Computed values

LAK on r2SCAN geometries run on a-InGaZnO (In:Ga:Zn = 2:2:1), Zn atom (bonded to 5 O; 3.95 Å from the defect) at interstitial H (charge -1; as H on metal; nearest metals Ga at 1.6 Å, In at 2.5 Å, Zn at 3.3 Å, Zn at 3.3 Å and In at 3.3 Å) (remark: such values missed their lab check; a learned potential made the glass; usually not the lowest form at this charge) finished: ⁶⁷Zn quadrupole coupling C_Q (eQV_zz/h) = 8.2 MHz
HSE06 ΔSCF on r2SCAN+rVV10 geometries run on H-terminated Si(100)-(2×1) (one H per dimer atom), C atom (in CHF2; bonded to H and 2 F, and to Si of the surface) of reacted CF2 (turned into CHF2 (with H from the slab, on Si)), surface concentration Γ = 0.85 nm⁻² (remark: not checked against measurements; other products may be lower) finished: carbon 1s core-electron binding energy shift (ΔCEBE) from C bonded to 2 F in gaseous CF2 = -5.40 eV
r2SCAN+rVV10//rev-vdW-DF2 run on step Ir(CH2CHCH2)* + O* ⟶ CH2CH(CH2)O* + Ir* on the Ir(111) slab (remark: the same calculation in rev-vdW-DF2 missed its lab check; the saddle is only one stage's, and another may be higher; DFT didn't follow the whole path) finished: reaction barrier referenced to the separately adsorbed reactants = 1.78 eV
optB88-vdW//rev-vdW-DF2 run on Ti(CH3CH(CH2)CH3)CpCl2 adsorbed on Al-terminated γ-TiAl(110) (remark: the same calculation in rev-vdW-DF2 missed its lab check) finished: ΔE_form (ref. Ti(s), CH4(g), HCl(g), H2(g)) = 3.39 eV